DFT results

[DFT (r2SCAN)] SrRhZnSn₂ in P4/nmm: CIE 1976 lightness = 81, CIE 1976 a* coordinate = -3, color parameter b* = 12, C* (CIELAB color) = 13
[DFT (r2SCAN)] Hf₂Co₅AlB₂ in P4/mbm: site-projected magnetic moment of Hf = -0.08 Bohr magnetons, site-projected magnetic moment of B = -0.04 Bohr magnetons
[DFT (r2SCAN)] Zr₂Pd₂CuAgIn₂ in P4̄m2: CIE 1976 lightness = 70, CIE 1976 a* coordinate = 3, color parameter b* = 3, C* (CIELAB color) = 4
[hybrid DFT (HSE06)] RhPt₆Au in C2/m: calculated band-gap energy = 0.0 eV
[DFT (r2SCAN)] AcOsSi₂ in P2₁/m: absorption cross section per particle volume (C_abs/V) for a small sphere immersed in water, 400 to 700 nm = 13 μm²/μm³, absorption cross section per particle volume (C_abs/V) for a small sphere immersed in water, 700 to 1350 nm = 6.0 μm²/μm³
[DFT (r2SCAN)] Zr₄InSnN₂ in P6̄m2: CIE 1976 lightness = 78, CIE 1976 a* coordinate = 0.00, color parameter b* = -1, C* (CIELAB color) = 1
[hybrid DFT (HSE06)] Ag₃TaI₂F₆ in C2/m: calculated band-gap energy = 3.5 eV
[r2SCAN + SOC] C₁₀H₁₀N₄ in P2₁2₁2: valence-band spin splitting = 0.00 meV, CB spin splitting = 0.00 meV
[DFT (r2SCAN)] NbMn₃Pd₁₂ in P4/mmm: DOS at E_F = 0.55 per eV per atom
[DFT (r2SCAN)] Sr₃Mn₂N₄ in Pnna: pressure derivative of the band gap = -5.4 meV/GPa, calculated volumetric deformation potential of the energy gap = 0.48 eV, calculated slope of the minimum direct gap vs. ln(V/V_0) = -0.25 eV, log-log slope of magnetic moment versus volume = 0.75, bulk modulus −V(∂P/∂V) = 88.0 GPa
[r2SCAN+U] Ba₄CoTi₂O₁₀ in Cmce: avg. Bader charge (Ba) = 1.60 e, avg. Bader charge (Co) = 1.60 e, avg. Bader charge (Ti) = 2.32 e, avg. Bader charge (O) = -1.26 e
[DFT (r2SCAN)] Mg2Ni3Cu in R-3m: real part of the dielectric function at 633 nm = -9.5, ε″(633 nm) = 16
[hybrid DFT (HSE06)] C₁₂H₁₀Br₂N₂ in P2₁/c: calculated band-gap energy = 3.9 eV
[DFT (r2SCAN)] Pd₃CuGa₄ in R3: real part of the dielectric function at 633 nm = 2.8, ε″(633 nm) = 32
[DFT (r2SCAN)] CaPdSn₆ in Amm2: V_zz(Ca) = 0.64 ×10²¹ V/m², Ca-site field-gradient asymmetry parameter = 0.85, magnitude of C_Q(Ca) = 0.627 MHz, position of the highest-frequency peak in the calcium NQR spectrum = 0.124 MHz, V_zz(Pd) = 1.58 ×10²¹ V/m², Pd-site field-gradient asymmetry parameter = 0.85
[DFT (r2SCAN)] Sc₂Zr₃C₄ in C2/m: shortest Sc–C bond length = 2.27 Å, shortest Zr–C bond length = 2.27 Å